We ran LAK on r2SCAN geometries on an O atom (bonded to 3 Ga at 1.83 to 2.11 Å) in amorphous phase of In-Ga-Zn-O with 1:4:1 cation stoichiometry (defect-free, melt-quenched sample 6) (remark: such values missed their lab check; a learned potential made the glass) and found that its quadrupole coupling C_Q of ¹⁷O is 3.70 MHz.